DFT results

optB86b-vdW gives Sc$_8$In$_2$AlGa in Imm2 (remark: doubtful: it includes the strain energy of another functional's geometry) a mixing enthalpy with respect to P$\bar{6}$m2 Sc$_4$InAl and P$\bar{6}$m2 Sc$_4$InGa of -2.026 meV/atom.